Computed values

With vdW-DF3-opt1, we obtain for the (11-20) surface of SrNiAl2 [R3m] (10.5 Å film) a workfunction of 3.57 eV.
With N12, we obtain for As_Sb (next to 2 Mo, 3 Sb and 1 V) in monoclinic VMoSb4 [Cm] (1 in every 24 substituted) an electronic DOS in a window of about ±0.4 eV centered on the Fermi energy of 0.506 states/eV per atom.
Calculations on a neutral Sn-on-In antisite in Ni3InSnSe2 [R-3m] (28-atom cell) with r²SCAN+SOC yield an electronic DOS in a window of about ±0.4 eV centered on the Fermi energy of 0.505 states/eV per atom.
Calculations on Mo2MnCr2Fe [C2/m] with HSE06 yield a theoretical bandgap of 0.00 eV.
With PBEsol, we obtain for a neutral P vacancy (site 2 of 3) in Ga2Al2NP3 [P1] (32-atom cell, from the pure elements) (remark: doubtful) an energy of formation of 2.50 eV.
Calculations on trigonal Li2IrI6 [P-31m] with r²SCAN+D3(BJ) yield a crystal density of 5.724 g/cm^3, an average nearest-neighbor distance of 2.730 Å, a lattice parameter a of 7.077 Å, a cell length c of 6.470 Å and an I–neighbour distance averaged over the 3 closest atoms of 2.822 Å.
With HSE06, we obtain for V_B^{×} (site 2 of 3) in orthorhombic Ta2NbMoB4 [Amm2] (cell size N_atoms = 24) an electronic DOS in a window of about ±0.4 eV centered on the Fermi energy of 0.186 states/eV per atom.
With vdW-DF3-opt2, we obtain for MgPtAs [F-43m] a theoretical bandgap of 0.00 eV.